Simulation summary

* InGaZnO4 in a low-density amorphous state at 5.53 g/cm³, O atom (of a hydroxyl; neighbours Zn at 1.87 Å (which has 4 O), Zn at 1.93 Å (4 O); H at 0.989 Å; 0.99 Å from the defect) at interstitial H (charge +1; as a hydroxyl; nearest metals Zn at 2.4 Å, Zn at 2.5 Å, Zn at 2.7 Å, In at 3.1 Å and Ga at 3.4 Å): LAK with a full core hole on r2SCAN geometries (remark: such values missed their lab check; a learned potential made the glass; includes a lasting rearrangement of the glass) O K-edge absorption onset shift relative to the same atom without the defect 1.58 eV, O K-edge NEXAFS centroid shift referenced to the same atom without the defect 1.14 eV
* a-In2O3, O atom (neighbours In at 2.10 Å (which has 5 O), In at 2.21 Å (6 O), In at 2.21 Å (6 O); 2.48 Å from the defect) at an O vacancy (charge +2; the missing O was bonded to 3 In; nearest metals In at 2.5 Å, In at 2.7 Å, In at 2.8 Å, In at 2.9 Å and In at 3.6 Å): r2SCAN with a full core hole (remark: such values missed their lab check; a learned potential made the glass) O K-edge absorption onset shift relative to the same atom without the defect -0.45 eV, O K-edge NEXAFS centroid shift referenced to the same atom without the defect -0.21 eV